{"compound": "monoclinic intermetallic Ni3Cu5", "space_group": "Cm", "system": "+2.25% biaxial strain in the (001) plane", "method": "GGA-PBEsol", "lattice constant a [Å]": 8.055, "lattice constant b [Å]": 3.618, "lattice constant c [Å]": 6.835, "density [g/cm³]": 9.165, "mean distance to the nearest neighbour [Å]": 2.448, "shortest distance from Cu to its first shell of neighbours [Å]": 2.453}
{"compound": "t-tellurium", "system": "+1.6% uniaxial strain along [11-20], other dimensions held", "method": "PBE+D3(BJ)", "mean distance to the nearest neighbour [Å]": 2.912, "shortest distance from Te to its first shell of neighbours [Å]": 2.912, "longest distance from Te to its first shell of neighbours [Å]": 2.917}
{"compound": "rhombohedral LaYAl2O6 (lanthanum yttrium aluminum oxide)", "space_group": "R32", "system": "+0.8% biaxial strain in the (0001) plane", "method": "HSE06@PBE", "theoretical band gap [eV]": 6.7}
{"compound": "Zn4SeTe3", "space_group": "P-4m2", "method": "B3LYP", "theoretical smallest direct gap [eV]": 2.380}
{"compound": "orthorhombic ordered Sn0.5Ge0.5", "space_group": "Fmmm", "method": "GGA-PBE", "density of states within about 0.2 eV of the Fermi level [states/eV per atom]": 0.402}
{"compound": "InP (indium phosphide)", "method": "GLLB-SC", "mean electron effective mass [m_e]": 0.08, "expt.": "electron mass = 0.077 m_e (conductivity)"}
{"compound": "W4S7Se", "space_group": "P3m1", "system": "-3% uniaxial strain along [11-20]", "method": "optB88-vdW", "hole mass (harmonic mean over directions) [m_e]": 1.011}
{"compound": "monoclinic LaTaO4 (lanthanum tantalate)", "space_group": "P2_1/c", "method": "r²SCAN", "formation energy [eV/atom]": -3.5}
{"compound": "magnesium scandium sulfide thiospinel", "system": "started as I41/amd", "method": "MS2", "remark": "doubtful: it includes the strain energy of another functional's geometry", "formation energy [eV/atom]": -2.0}
{"compound": "graphite (C)", "space_group": "P63/mmc", "method": "LDA", "energy relative to the R-3m (form 1) structure [meV/atom]": -4.54, "shear modulus (Hill average) [GPa]": 122.7, "Young's modulus (Hill average) [GPa]": 294.5, "Poisson's ratio (Hill average)": 0.201, "expt.": "shear modulus = 9.7 GPa (graphite, polycrystal, 298 K, isotropic graphite, extrapolated to zero porosity), Young's modulus = 1000 GPa (graphite, single crystal, whisker, tensile along whisker axis), Poisson's ratio = 0.31 (graphite, polycrystal, 298 K, isotropic graphite, extrapolated to zero porosity)"}
{"compound": "orthorhombic KLaHf2O6 (potassium lanthanum hafnium oxide)", "space_group": "Amm2", "method": "GGA-PBE", "hole mass (harmonic mean over directions) [m_e]": 1.292}
{"compound": "hexagonal ordered Sn0.5Si0.5C", "space_group": "P-6m2", "method": "rev-vdW-DF2", "theoretical band gap [eV]": 0.5}
{"compound": "MoFeAl6", "space_group": "C2/m", "system": "-2.4% biaxial strain in the (100) plane", "method": "EAM (force field)", "remark": "doubtful: it relaxed to a cell whose proportions differ from the given one's by over 8%", "volume [Å³/atom]": 16}
{"compound": "orthorhombic ordered Hf0.25Zr0.25Ti0.5O2", "space_group": "C222", "system": "+1.5% biaxial strain in the (001) plane", "method": "GGA-PBEsol", "volume [Å³/atom]": 13}
{"compound": "orthorhombic ordered Sn0.5Si0.5O2", "space_group": "Cmmm", "system": "at 2 GPa", "method": "GGA-PBE", "lowest optical phonon at the zone centre (negative if imaginary) [cm⁻¹]": 137.2}
{"compound": "trigonal intermetallic Zr2Ta", "space_group": "P3m1", "method": "PET-MAD-S 1.6 (machine-learned potential)", "elastic constant C44 [GPa]": 11.97}
{"compound": "tetragonal intermetallic TiNiAl2", "space_group": "I4/mmm", "method": "SevenNet-0 (machine-learned potential)", "formation energy [eV/atom]": -0.3}
{"compound": "monoclinic Ta2NbWSe8 (tantalum niobium tungsten selenide)", "space_group": "P2/m", "method": "PET-MAD-S 1.6 (machine-learned potential)", "bulk modulus [GPa]": 54}
{"compound": "ZnSc2O4 spinel", "system": "+1% biaxial strain in the (001) plane", "method": "PET-OMAD-S (machine-learned potential)", "energy relative to the unstrained cell [meV/atom]": 1.650, "mean in-plane stress, positive in tension [GPa]": 2.228}
{"compound": "ZrTaTi2Si4", "space_group": "Pmmm", "method": "PET-OMAD-S (machine-learned potential)", "lowest optical phonon at the zone centre (negative if imaginary) [cm⁻¹]": -61.33}
{"compound": "orthorhombic ScCrB4 (scandium chromium boride)", "space_group": "Pmmm", "method": "MACE-MPA-0 (machine-learned potential)", "lowest optical phonon at the zone centre (negative if imaginary) [cm⁻¹]": 243.9}
{"compound": "orthorhombic ordered Si0.5Ge0.5", "space_group": "Pmm2", "system": "+1.5% biaxial strain in the (001) plane", "method": "PET-MAD-S 1.6 (machine-learned potential)", "energy relative to the unstrained cell [meV/atom]": 3.837, "mean in-plane stress, positive in tension [GPa]": 1.885}
{"compound": "orthorhombic VNbO4 (vanadium niobium oxide)", "space_group": "Pmma", "system": "spins ferromagnetic", "method": "PBE+U", "net magnetic moment [μB/atom]": 0.3}
{"compound": "rhombohedral ScIn2GaO6 (scandium indium gallium oxide)", "space_group": "R3", "method": "r²SCAN", "remark": "doubtful", "hole mass (harmonic mean over directions) [m_e]": 1.889}
{"compound": "Li4MoRu3P4", "space_group": "Amm2", "method": "MACE-MPA-0 (machine-learned potential)", "shear modulus (Hill average) [GPa]": 31.13, "Young's modulus (Hill average) [GPa]": 80.88}
{"compound": "hexagonal ScTaC2 (scandium tantalum carbide)", "space_group": "P6_3/mmc", "method": "PET-MAD-S 1.6 (machine-learned potential)", "bulk modulus [GPa]": 203}
{"compound": "Tl2MnCoBr6", "space_group": "P-3m1", "system": "+0.75% biaxial strain in the (0001) plane", "method": "GGA-PBEsol", "theoretical band gap [eV]": 0.0}
{"compound": "tetragonal intermetallic LaIn6", "space_group": "P4/nbm", "system": "+3% uniaxial strain along [100], other dimensions held", "method": "GGA-PBEsol", "density of states within about 0.4 eV of the Fermi level [states/eV per atom]": 0.299, "uniaxial stress, positive in tension [GPa]": 2.391}
{"compound": "zinc-blende GeC", "space_group": "F-43m", "method": "HSE06+D3(BJ)-ATM", "theoretical smallest direct gap [eV]": 4.258}
{"compound": "monoclinic ordered Hf0.5Zr0.25Ti0.25Si", "space_group": "Pm", "method": "PET-OMAD-S (machine-learned potential)", "volume [Å³/atom]": 16}
{"compound": "ordered Hf0.5Zr0.25Ti0.25NBr", "system": "two-dimensional crystal, +0.75% biaxial strain in its plane", "method": "r²SCAN", "theoretical smallest direct gap [eV]": 1.722}
{"compound": "La2NiAlO6", "space_group": "C2/m", "method": "GGA-PBE", "volume [Å³/atom]": 12}